We ran scalar-relativistic MP2 on the isolated neutral V–Au diatomic system (lowest electronic state found, relative to the separate atoms) (remark: not checked against measurements; less sure, as one determinant describes the pair poorly) and found that its interaction potential at an internuclear distance of 1.5 Å is 14.29 eV. When an intermediate in the gas-phase ligand-exchange reaction TiI4 + BCl3 → TiClI3 + BCl2I (singlet, with both the old and the new bonds) is calculated with ωB97X-D3(BJ), the S − ΣS(free reactants) at 298 K, 1 bar is -152.1 J/(mol K) and the overall charge on the first reactant's atoms by Hirshfeld (stockholder) partitioning is 0.16 e. We ran transition-state theory on optB88-vdW//r2SCAN+rVV10 on the reaction Ru(tmm)(CO)3 → Ru(tmm)(CO)3* (between the inhibitors; Ru(tmm)(CO)3 = tricarbonyl(trimethylenemethane)ruthenium) at a full inhibitor layer of trimethylamine (bound by NMe3 → C3H8N* + ½ H2; 3.2 per nm²), less one molecule per cell, on bare Ru(0001) (1.57 nm² cell, gas at 10 Pa) (remark: not checked against measurements; from a constrained structure, not a true saddle; the top may be a constrained point on the way into the layer; with estimated vibrations) and found that its log10 of the first-order rate constant for reaction of the adsorbed species, in s⁻¹, at 250 °C is 10.3. We ran r2SCAN+rVV10 on polar orthorhombic ZrO2 (space group Pca2_1) with 12.5% of the cations replaced by Lu and 12.5% by Ta (stress-free, one quasi-random Zr24Lu4Ta4O64 cell, uniform polarization reversal with the polar and spacer layers swapping roles) (remark: this method missed its lab check; another path to the same state is lower; real films switch at far lower fields) and found that its Ec (intrinsic, max. path slope, forward) is 13.1 MV/cm and its backward intrinsic coercive field (maximum-slope estimate from the switching path) is 13.7 MV/cm. We ran DD-PBE0 on HSE06 geometries on a defect pair of Ge incorporated on the Si sublattice and an O-site vacancy (Ge_Si–V_O) in alpha-quartz O2Si (charge +1, spin 1/2, about C1 symmetry, nucleus: Ge with 3 O at 1.75 Å, part of the defect and with the most spin) (remark: this charge is never the stable one) and found that its nuclear quadrupole coupling constant CQ of ⁷³Ge is 15.8 MHz and its spin density integrated over the atom's Voronoi cell is 0.667 electrons. We ran RPBE on r2SCAN geometries on Ta hopping between interstitial positions in WSi2 (tungsten silicide) (I4/mmm) (remark: not checked against measurements) and found that its barrier to migration parallel to the (001) plane is 1.91 eV, its upper bound on the migration barrier for three-dimensional diffusion is 3.63 eV, its true interstitial energy above the ground-state configuration on a host lattice site is 0.53 eV and its migration barrier for purely interstitial diffusion, without occupying a host lattice site is 1.45 eV. When the gas-phase reaction TaBr5 + H2S → TaBr4(SH) + HBr is calculated with r2SCAN-D4//PBE0-D3(BJ) (remark: not checked against measurements; the saddle lies below the separated products; the barrier from the reactants' complex may be much higher), the HTS − ΣH(separated reactants) at 298 K, one step is 16.5 kJ mol⁻¹. When a defect pair of Fe in an interstitial position and H in an interstitial position (Fe_i–H_i) in Si (charge +1, spin 1, about Cs symmetry, nucleus: Si with 4 Si at 2.34 to 2.53 Å and 1 Fe at 2.35 Å, 2.35 Å from the atom with the most spin) is calculated with PBEsol on HSE06 geometries, the spin density integrated over the atom's Voronoi cell is 0.047 electrons. When the reaction SiHCl* → Si* + HCl(g) (elimination from an adsorbed fragment; the group's Cl leaves with one of its own H atoms) bridging neighbouring atoms of two dimers in one row (Ge and Ge) on H-terminated Si(001)-(2×1) with one monolayer of Ge on top, bare only at the reaction site (2.36 nm² cell) is calculated with HSE06-D3(BJ)//r2SCAN+rVV10 with a CCSD(T) cluster correction (remark: not checked against measurements), the reaction energy to the separated products is 2.01 eV, the energy change of reaction up to the adsorbed products is 1.86 eV and the desorption energy of the gaseous product is 0.15 eV. When Cu impurity at the Σ5 (310)[001] symmetric tilt grain boundary in face-centered cubic Rh (one solute atom per 0.91 nm²) is calculated with r2SCAN (remark: not checked against measurements), the energy change on moving the solute from a substitutional site in bulk Rh to its most stable site on either fracture surface is -0.75 eV. When gaseous BMe(NH3) (name: ammine(methyl)boron) is calculated with binary-encounter-Bethe (BEB) theory on Hartree-Fock orbitals with an ωB97M-V threshold (remark: not checked against measurements), the ionization rate constant Kiz for Maxwellian electrons at Te = 2 eV is 1.8e-15 m³/s, the ionization rate constant Kiz for Maxwellian electrons at Te = 3 eV is 7.2e-15 m³/s, the ionization rate constant Kiz for Maxwellian electrons at Te = 5 eV is 2.6e-14 m³/s and the ionization rate constant Kiz for Maxwellian electrons at Te = 10 eV is 8.8e-14 m³/s. We ran LAK + Boltzmann transport with a constant mean free path on intermetallic K2SnBi (Pbcm) (r2SCAN structure, axes c < a < b) (remark: the same calculation in r2SCAN missed its lab check; without dispersion, so weakly bound layers or chains may lie too far apart; a component's sign depends on the scattering that is assumed; so anisotropic that a polycrystal's value can lie far from the mean) and found that its ordinary RH (B ∥ a, B → 0, 295 K) is -38.6 ×10⁻¹⁰ m³/C, its ordinary RH at 295 K (H ∥ b, low-field limit, negative if electron-like) is -36.8 ×10⁻¹⁰ m³/C, its low-field ordinary Hall coeff. (295 K, B ∥ c, n-type negative) is -353 ×10⁻¹⁰ m³/C and its directional mean of the ordinary Hall coefficient for ωcτ ≪ 1 at 295 K (RH < 0 for electrons) is -143 ×10⁻¹⁰ m³/C. We ran ωB97M-V//ωB97X-D3(BJ) on gaseous SeOF⁻ (singlet, anion of: fluorooxoselenium) and found that its electronic energy of the triplet state with respect to the singlet state is 0.38 eV. When HCl-adsorbed GaN(10-10) (surface density 9.1 HCl nm⁻², no preadsorbed species) (0.99 nm² cell) is calculated with r2SCAN+rVV10 (remark: a rebuilt layer, which a real surface needn't reach; from a provisional projection), the initial-state average ICOHP of the back bonds to Ga left unbroken, for surface N that gains 1 added H neighbors is -6.60 eV and the back-bond strength as mean ICOHP after modification, intact N–Ga bonds of surface N bonded to 1 added H is -5.69 eV. When a-Ga-Zn-O (Ga:Zn = 2:1) containing an H_i defect (mean over samples) is calculated with DD-PBE0 (remark: a learned potential made the glass; not checked against measurements), the energy below the CB edge at which the formation energies of the most stable +1 site and the most stable -1 site cross (hydride only for charge -1) is 0.35 eV and the depth of the thermodynamic transition level ε(+1/-1) below the CBM, using the most stable site for each charge is 0.44 eV. We ran LDA on r2SCAN+rVV10 geometries on a P4mm KNbO3(001) ferroelectric capacitor with SrO-terminated SrIrO3(001) top and bottom electrodes in short circuit (17 cation planes thick, ending in NbO2, cubic perovskite SrIrO3 strained to fit the film, abrupt single-domain model) (remark: not checked against measurements; sensitive to the k-mesh; carriers spilled into the film in r2SCAN+rVV10, so barriers and fields reflect a pinned band edge, not the interface) and found that its electric field in the film perpendicular to the interfaces (positive in the polarisation direction) is -1.4 MV/cm. We ran rev-vdW-DF2//r2SCAN+rVV10 on the removal of one surface atom as SiCl4(g) on Cl-substituted 4H-SiC(0001):OH (initially one OH per top-layer Si, 6.1 OH nm⁻² replaced) (0.98 nm² cell) (remark: not checked against measurements; an upper bound; on the hexagonally stacked one of this polytype's two terraces; the starting surface has a lower form) and found that its energy of removal at the most favourable site found, using surface ligands where any are needed is 7.77 eV. When dissolved Na in WC (tungsten carbide) (P-6m2) (rich limits set by the pure elements or spontaneous vacancies, ignoring other compounds) is calculated with r2SCAN (remark: not checked against measurements), the equilibrium interstitial diffusion activation energy Q in the W-rich limit, measured from its lowest-energy site is 6.85 eV and the equilibrium interstitial diffusion activation energy Q in the C-rich limit, measured from its lowest-energy site is 7.32 eV. We ran ωB97M-V//ωB97X-D3(BJ) on gas-phase cleavage of FeCl2(CO)⁺ into FeCl2 and CO with charge retention on CO (remark: not checked against measurements) and found that its D(0 K) is 5.03 eV. We ran r2SCAN on an O atom (bonded to 1 In, 1 Ga and 1 Zn; 3.51 Å from the defect) at interstitial H (charge +1; as a hydroxyl; nearest metals Ga at 2.4 Å, Ga at 2.6 Å, In at 2.8 Å, Zn at 3.1 Å and In at 3.3 Å) in amorphous In-Ga-Zn oxide (In:Ga:Zn = 1:1:2) (remark: not checked against measurements; a learned potential made the glass; without the cell's charged background, about 0.2 eV higher per unit of positive charge; with the core hole its sign may differ) and found that its initial-state O 1s core-level binding energy shift relative to the O average in the defect-free film is -0.28 eV and its defect-induced initial-state shift in the O 1s binding energy of the same atom is 0.00 eV. We ran PBE0-D3(BJ)/SMD//B3LYP-D4 on the splitting of the silicon–oxygen bond of Si(OH)3-OGe(OH)3, a cluster mimicking the oxide formed from SiGe, by a water molecule in aqueous solution (3 further explicit waters, in pure water, an alternative to the lowest path found, associative path) (remark: this method missed its lab check) and found that its Gibbs free energy barrier at 25 °C (largest rise from the reactants or any preceding minimum) is 77.0 kJ mol⁻¹. We ran scalar-relativistic r2SCAN on the isolated neutral P–Tl diatomic system (lowest electronic state found) and found that its HOMO energy at 0.25 Å is -2.63 eV, its HOMO energy at 0.3 Å is -3.55 eV, its HOMO energy at 0.35 Å is -3.19 eV, its HOMO energy at 0.4 Å is -1.64 eV, its HOMO energy at 0.45 Å is -2.39 eV and its HOMO energy at 0.5 Å is -2.40 eV. When the gas-phase dissociative ionization e⁻ + 4-ClC6H4NH2 → C6H4Cl⁺ (SMILES Clc1cc[c]cc1) + NH2 + 2 e⁻ (parent molecule: 4-chloroaniline) is calculated with ωB97M-V//ωB97X-D3(BJ), the thermodynamic threshold energy at 0 K is 12.87 eV. We ran HSE06 ΔSCF on r2SCAN geometries on an In atom (neighbours O at 2.09, 2.14, 2.19, 2.22, 2.36 and 2.52 Å; nearest metal Ga at 3.25 Å) in amorphous InGaZnO4 (cooled at 3 K/ps) (defect-free, quenched sample 4) (remark: not checked against measurements; a learned potential made the glass) and found that its ΔBE(In 3d) relative to the In mean in the defect-free film is 0.15 eV. We ran r2SCAN on r2SCAN+rVV10 geometries on the reaction Si-O + HF → Si-F + H-O of one molecule with one Si-O bond in borophosphosilicate glass with three B and two P to 14 Si (modelled as Si28B6P4O75) (lowest found in a search over such bonds) (remark: barely checked against measurements; the glass is a bond-switching model; probably about 0.2 eV too low, to judge by coupled cluster on molecules) and found that its TS energy (relative to the isolated molecule and bare glass) is 0.63 eV. When Rh(CH3NC(CH2)NCH3) adsorbed on Si-terminated MnP-type RhSi(011) (axes b < a < c) is calculated with rev-vdW-DF2, the Bader net charge Q_ads is -1.65 e, the ΔΦ upon adsorption (1 adsorbate per 1.58 nm²) is -0.49 eV and the upper end of the adsorbate's harmonic vibrational spectrum is 3053 cm⁻¹. When the H-transfer step from adsorbed CH3CH(CH3)OH to the Ir(111) surface, CH3CH(CH3)OH* → CH3C(CH3)OH* + H* is calculated with r2SCAN+rVV10//rev-vdW-DF2 (remark: not checked against measurements), the reaction energy with each species adsorbed separately is -0.30 eV. We ran r2SCAN+rVV10 on one N2 molecule in phosphosilicate glass (PSG) with P:Si = 1:8 (Si32P4O74 model) (at one cell's bottleneck, in a ring of 9 Si, 1 P and 10 O atoms, centred 2.15 Å from the nearest atom of the undisturbed glass, closest contact N to O 2.56 Å, at the transition state) (remark: the glass is a bond-switching model) and found that its molecular Bader charge is -0.03 e, its bond distance within the molecule is 1.112 Å, its maximum host-atom displacement is 0.55 Å and its host strain energy is 0.45 eV. We ran HSE06 on r2SCAN geometries on an O atom (bonded to 2 In and 1 Ga; to 2 In and 2 Ga without the defect; 3.71 Å from the defect) at an O vacancy holding one H (charge -1; as H on metal; the missing O was bonded to 2 In and 1 Ga; nearest metals Ga at 1.5 Å, In at 2.0 Å, In at 2.4 Å, Ga at 3.0 Å and Ga at 3.4 Å) in amorphous In-Ga oxide (In:Ga = 1:2) (remark: such values missed their lab check; a learned potential made the glass; metals trap two of the electrons, and in HSE06 such forms are almost never as stable as charge +1) and found that its C_Q (e²qQ/h) of ¹⁷O is 4.75 MHz. When O interstitial defect in amorphous In2O3 (at a site where it rests at charge 0 as a peroxide ion, with O bonded to In at 2.13 Å, In at 2.32 Å, and O bonded to In at 2.18 Å, In at 2.20 Å, In at 2.47 Å) is calculated with HSE06 (relaxed in HSE06) (remark: a learned potential made the glass; not checked against measurements, and a related check on crystals missed; the RPA puts such levels lower in energy; one site in one model), the (0/2−) thermodynamic transition level below the conduction band edge is 1.00 eV. We ran r2SCAN on an O atom (bonded to 2 In and 2 Zn; 3.55 Å from the defect) at an O vacancy holding one H (charge +1; as H on metal; the missing O was bonded to 1 In and 2 Zn; nearest metals Zn at 1.9 Å, In at 2.0 Å, Zn at 2.0 Å, In at 3.2 Å and Zn at 3.3 Å) in amorphous In-Zn oxide (In:Zn = 1:2) (remark: not checked against measurements; a learned potential made the glass; without the cell's charged background, about 0.2 eV higher per unit of positive charge; with the core hole its sign may differ) and found that its initial-state O 1s core-level binding energy shift relative to the O average in the defect-free film is 0.30 eV and its defect-induced initial-state shift in the O 1s binding energy of the same atom is -0.01 eV. When gaseous CCl2BrI (name: bromodichloroiodomethane) is calculated with ωB97X-D3(BJ), the distance from central C to ligand Cl is 1.756 Å, the d(C–Br) is 1.927 Å, the d(C–I) is 2.129 Å, the angle Br-C-Cl is 109 degrees, the angle Br-C-I is 109 degrees and the Cl-C-Cl bond angle is 110 degrees.